Calculated properties

When hexagonal MoTe$_2$(0001) on a rhombohedral CrCl$_3$(0001) substrate is calculated with r²SCAN+rVV10 with HSE06 band edges, the E$_v$(MoTe$_2$) - E$_v$(CrCl$_3$) is 3.09 eV and the E$_c$(MoTe$_2$) - E$_c$(CrCl$_3$) is 0.390 eV.

We ran r²SCAN+rVV10 with HSE06 band edges on trigonal SnSe$_2$(0001) on a tetragonal RbAgO(100) substrate and found that its E$_v$(SnSe$_2$) - E$_v$(RbAgO) is -0.250 eV and its E$_c$(SnSe$_2$) - E$_c$(RbAgO) is -1.86 eV.

When tetragonal Ba$_3$In$_2$O$_6$(001) on a TiO$_2$(100) (P4$_2$/mnm) substrate is calculated with r²SCAN+rVV10 with HSE06 band edges, the E$_v$(Ba$_3$In$_2$O$_6$) - E$_v$(TiO$_2$) is 0.579 eV and the E$_c$(Ba$_3$In$_2$O$_6$) - E$_c$(TiO$_2$) is -0.680 eV.

When cubic ScN(100) on a tetragonal Zr$_3$GeO$_8$(001) substrate is calculated with r²SCAN+rVV10 with HSE06 band edges, the E$_v$(ScN) - E$_v$(Zr$_3$GeO$_8$) is 2.95 eV and the E$_c$(ScN) - E$_c$(Zr$_3$GeO$_8$) is -1.84 eV.

When P63/mmc GaS(0001) on R-3m GeSb2Te4(0001) is calculated with r²SCAN+rVV10 with HSE06 band edges, the E$_v$(GaS) - E$_v$(GeSb$_2$Te$_4$) is -1.49 eV and the E$_c$(GaS) - E$_c$(GeSb$_2$Te$_4$) is 0.560 eV.

We ran r²SCAN+rVV10 with HSE06 band edges on cubic ZnS(110) on a cubic Cu$_3$NbSe$_4$(110) substrate and found that its E$_v$(ZnS) - E$_v$(Cu$_3$NbSe$_4$) is -1.19 eV and its E$_c$(ZnS) - E$_c$(Cu$_3$NbSe$_4$) is 0.0649 eV.

We ran r²SCAN+rVV10 with HSE06 band edges on P-3m1 MgCl2(0001) on Pnnm CaBr2(110) and found that its E$_v$(MgCl$_2$) - E$_v$(CaBr$_2$) is -0.800 eV and its E$_c$(MgCl$_2$) - E$_c$(CaBr$_2$) is 0.316 eV.

When cubic CaSe(100) on a cubic PbSe(100) substrate is calculated with r²SCAN+rVV10 with HSE06 band edges, the E$_v$(CaSe) - E$_v$(PbSe) is -1.11 eV and the E$_c$(CaSe) - E$_c$(PbSe) is 1.42 eV.

We ran r²SCAN+rVV10 with HSE06 band edges on tetragonal SnO$_2$(110) on a tetragonal GeO$_2$(100) substrate and found that its E$_v$(SnO$_2$) - E$_v$(GeO$_2$) is 0.0381 eV and its E$_c$(SnO$_2$) - E$_c$(GeO$_2$) is -0.859 eV.

We ran r²SCAN+rVV10 with HSE06 band edges on Fm-3m NaBr(110) on I-42d CuAlTe2(110) and found that its E$_v$(NaBr) - E$_v$(CuAlTe$_2$) is -3.16 eV and its E$_c$(NaBr) - E$_c$(CuAlTe$_2$) is 0.0667 eV.

We ran r²SCAN+rVV10 with HSE06 band edges on Pnma CaTiO3(010) on I-42d CuBSe2(101) and found that its E$_v$(CaTiO$_3$) - E$_v$(CuBSe$_2$) is -2.04 eV and its E$_c$(CaTiO$_3$) - E$_c$(CuBSe$_2$) is -0.458 eV.

When hexagonal WS$_2$(0001) on a trigonal Ge$_2$Sb$_2$Te$_5$(0001) substrate is calculated with r²SCAN+rVV10 with HSE06 band edges, the E$_v$(WS$_2$) - E$_v$(Ge$_2$Sb$_2$Te$_5$) is -0.770 eV and the E$_c$(WS$_2$) - E$_c$(Ge$_2$Sb$_2$Te$_5$) is 0.401 eV.

We ran r²SCAN+rVV10 with HSE06 band edges on t-ZrO$_2$(100) on a rhombohedral CdCN$_2$(01$\bar{1}$2) substrate and found that its E$_v$(ZrO$_2$) - E$_v$(CdCN$_2$) is -1.57 eV and its E$_c$(ZrO$_2$) - E$_c$(CdCN$_2$) is 0.528 eV.

We ran r²SCAN+rVV10 with HSE06 band edges on P42/mnm SnO2(100) on P2/c MgWO4(010), fit 2 and found that its E$_v$(SnO$_2$) - E$_v$(MgWO$_4$) is -0.381 eV and its E$_c$(SnO$_2$) - E$_c$(MgWO$_4$) is -2.34 eV.

When tetragonal PrOI(001) on a rhombohedral InGaZnO$_4$(11$\bar{2}$0) substrate is calculated with r²SCAN+rVV10 with HSE06 band edges (remark: 4f levels left out), the E$_v$(PrOI) - E$_v$(InGaZnO$_4$) is 0.0415 eV and the E$_c$(PrOI) - E$_c$(InGaZnO$_4$) is 1.38 eV.

We ran r²SCAN+rVV10 with HSE06 band edges on InSe(0001) (P$\bar{6}$m2) on an orthorhombic YF$_3$(101) substrate and found that its E$_v$(InSe) - E$_v$(YF$_3$) is 4.94 eV and its E$_c$(InSe) - E$_c$(YF$_3$) is -4.27 eV.

We ran r²SCAN+rVV10 with HSE06 band edges on F-43m ZnSe(100) on I4mm Pb2ZrTiO6(110) [perovskite (100)] and found that its E$_v$(ZnSe) - E$_v$(Pb$_2$ZrTiO$_6$) is 0.676 eV.

We ran r²SCAN+rVV10 with HSE06 band edges on F-43m TiPtSn(110) on Fm-3m ZrO2(110) and found that its E$_v$(TiPtSn) - E$_v$(ZrO$_2$) is 3.46 eV and its E$_c$(TiPtSn) - E$_c$(ZrO$_2$) is -0.332 eV.

When cubic NaCl(100) on a tetragonal SnO$_2$(100) substrate, coincidence cell 2 is calculated with r²SCAN+rVV10 with HSE06 band edges, the E$_v$(NaCl) - E$_v$(SnO$_2$) is 0.548 eV and the E$_c$(NaCl) - E$_c$(SnO$_2$) is 4.38 eV.

We ran r²SCAN+rVV10 with HSE06 band edges on tetragonal MgF$_2$(101) on a γ-Ca$_2$GeO$_4$(100) substrate and found that its E$_v$(MgF$_2$) - E$_v$(Ca$_2$GeO$_4$) is -2.91 eV and its E$_c$(MgF$_2$) - E$_c$(Ca$_2$GeO$_4$) is 1.27 eV.

When I4/mmm Ba2ZrO4(001) on P213 ZrOS(100) is calculated with r²SCAN+rVV10 with HSE06 band edges, the E$_v$(Ba$_2$ZrO$_4$) - E$_v$(ZrOS) is -1.33 eV and the E$_c$(Ba$_2$ZrO$_4$) - E$_c$(ZrOS) is -0.203 eV.

When cubic CaO(100) on a rhombohedral RbLaO$_2$(10$\bar{1}$4) substrate is calculated with r²SCAN+rVV10 with HSE06 band edges, the E$_v$(CaO) - E$_v$(RbLaO$_2$) is -0.0811 eV and the E$_c$(CaO) - E$_c$(RbLaO$_2$) is 0.485 eV.

We ran r²SCAN+rVV10 with HSE06 band edges on P42/mnm SnO2(110) on Pmc21 ScAlN2(110) [wurtzite (10-10)], fit 2 and found that its E$_v$(SnO$_2$) - E$_v$(ScAlN$_2$) is -2.22 eV and its E$_c$(SnO$_2$) - E$_c$(ScAlN$_2$) is -3.58 eV.

We ran r²SCAN+rVV10 with HSE06 band edges on cubic NaCl(110) on an orthorhombic LaGaO$_3$(001) substrate, coincidence cell 2 and found that its E$_v$(NaCl) - E$_v$(LaGaO$_3$) is -0.0852 eV and its E$_c$(NaCl) - E$_c$(LaGaO$_3$) is 1.10 eV.

We ran r²SCAN+rVV10 with HSE06 band edges on Fm-3m CaF2(110) on Pmc21 InGaN2(100) [wurtzite (11-20)] and found that its E$_v$(CaF$_2$) - E$_v$(InGaN$_2$) is -4.56 eV and its E$_c$(CaF$_2$) - E$_c$(InGaN$_2$) is 3.34 eV.

We ran r²SCAN+rVV10 with HSE06 band edges on Pna21 BiInO3(010) on Fd-3m C(110) and found that its E$_v$(BiInO$_3$) - E$_v$(C) is -0.428 eV and its E$_c$(BiInO$_3$) - E$_c$(C) is -1.89 eV.

We ran r²SCAN+rVV10 with HSE06 band edges on B1 NaI(100) on a tetragonal Ca$_4$As$_2$O(001) substrate and found that its E$_v$(NaI) - E$_v$(Ca$_4$As$_2$O) is -1.84 eV and its E$_c$(NaI) - E$_c$(Ca$_4$As$_2$O) is 0.772 eV.

When cubic KCl(100) on a wurtzite-stannite Cu$_2$ZnSiS$_4$(110) substrate, coincidence cell 2 is calculated with r²SCAN+rVV10 with HSE06 band edges, the E$_v$(KCl) - E$_v$(Cu$_2$ZnSiS$_4$) is -2.65 eV and the E$_c$(KCl) - E$_c$(Cu$_2$ZnSiS$_4$) is 1.24 eV.

When trigonal CaMg$_2$N$_2$(0001) on a tetragonal Ba$_2$SnO$_4$(001) substrate is calculated with r²SCAN+rVV10 with HSE06 band edges, the E$_v$(CaMg$_2$N$_2$) - E$_v$(Ba$_2$SnO$_4$) is 2.93 eV and the E$_c$(CaMg$_2$N$_2$) - E$_c$(Ba$_2$SnO$_4$) is 1.82 eV.

We ran r²SCAN+rVV10 with HSE06 band edges on cubic NaCl(100) on an orthorhombic Ag$_2$SO$_4$(011) substrate, coincidence cell 2 and found that its E$_v$(NaCl) - E$_v$(Ag$_2$SO$_4$) is -1.08 eV and its E$_c$(NaCl) - E$_c$(Ag$_2$SO$_4$) is 2.44 eV.

When Fm-3m ScN(100) on P42/nmc ZrO2(001) is calculated with r²SCAN+rVV10 with HSE06 band edges, the E$_v$(ScN) - E$_v$(ZrO$_2$) is 3.01 eV and the E$_c$(ScN) - E$_c$(ZrO$_2$) is -1.75 eV.

We ran r²SCAN+rVV10 with HSE06 band edges on cubic CuCl(110) on a tetragonal CuGaS$_2$(101) substrate, coincidence cell 2 and found that its E$_v$(CuCl) - E$_v$(CuGaS$_2$) is 0.0658 eV and its E$_c$(CuCl) - E$_c$(CuGaS$_2$) is 0.246 eV.